DFT results

r2SCAN predicts that Ti_Al at the (112)[1-10] symmetric tilt grain boundary in θ-CuAl2 (replacing Al at the most open boundary site, coverage of one solute atom per 0.83 nm²) (remark: not checked against measurements) has an energy change on moving the solute from a substitutional site in bulk CuAl2 to the segregation site of -0.03 eV.
PBEsol gives Al substituting for Cu at the metastable form of the coincidence interface of Al-terminated θ-CuAl2(001) with N-terminated WC-type TaN(0001) (antisite areal density 1/1.08 nm⁻², 3:15 coincidence-site supercell, twisted by 15°, with 0.1% and -3.7% strain on TaN) (remark: not checked against measurements; an idealized interface, with no sites tried inside the TaN; the clean interface may be only metastable; a lower structure may exist) an E_seg,min (from a substitutional site in bulk CuAl2, negative if bound) of -0.96 eV.